First-principles data

r²SCAN on HSE06 geometries run on wurtzite aluminum nitride, aluminum interstitial (Alᵢ), charge 0, spin 1/2, about Cs symmetry, nucleus: N with 4 Al at 1.87 to 1.89 Å, 1.89 Å from the atom with the most spin finished: ¹⁴N quadrupole coupling constant e²qQ/h = 0.45 MHz, ∫(ρ↑ − ρ↓) dV over the atom's Voronoi cell = 0.052 electrons
r²SCAN on HSE06 geometries run on β-silicon nitride, carbon-germanium pair (C_N–Ge_Si), charge 0, spin 1/2, on the N site with 3 Si at a mean 1.73 Å, about Cs symmetry, nucleus: N with 2 Si at 1.72 Å and 1 Ge at 1.82 Å, 3.02 Å from the atom with the most spin, mean of 2 alike finished: ¹⁴N quadrupole coupling constant e²qQ/h = -2.67 MHz, ∫(ρ↑ − ρ↓) dV over the atom's Voronoi cell = 0.010 electrons
r²SCAN on HSE06 geometries run on wurtzite GaN (P63mc), Sb on Ga's site, charge +1, spin 1/2, about C3v symmetry, nucleus: N with 3 Ga at 1.96 Å and 1 Sb at 2.12 Å, with the most spin finished: ¹⁴N quadrupole coupling constant e²qQ/h = 0.80 MHz, ∫(ρ↑ − ρ↓) dV over the atom's Voronoi cell = 0.198 electrons
r²SCAN on HSE06 geometries run on sinoite (disilicon dinitride oxide), nitrogen on the oxygen site (N_O), charge +1, spin 1, about Cs symmetry, nucleus: N with 3 Si at 1.69 to 1.74 Å, 2.73 Å from the atom with the most spin, mean of 2 alike (remark: HSE06, which gave the structure, may spread the hole too far) finished: ¹⁴N quadrupole coupling constant e²qQ/h = -1.48 MHz, ∫(ρ↑ − ρ↓) dV over the atom's Voronoi cell = 0.100 electrons